Calculated properties

Formula	Case	Theory	Remark	Shift on doping of the lowest level into which the valence band edge splits [eV]	Spectral weight of the lowest level into which the valence band edge splits [%]	Shift on doping of the second-lowest level into which the valence band edge splits [eV]	Spectral weight of the second-lowest level into which the valence band edge splits [%]
zinc-blende SiC (3C, F-43m) with 6.25% Sb substitution on the C sublattice (3.0×10²¹ dopants/cm³)	periodic array of neutral dopants, at the undoped r2SCAN lattice, no spin-orbit coupling	r2SCAN	not checked against measurements	-0.770	40	0.620	55
InP (space group F-43m) doped with 6.1×10²⁰ cm⁻³ Si occupying 3.12% of the P sublattice	periodic array of neutral dopants, at the undoped r2SCAN+rVV10 lattice, no spin-orbit coupling	r2SCAN	not checked against measurements	-0.534	10	0.142	89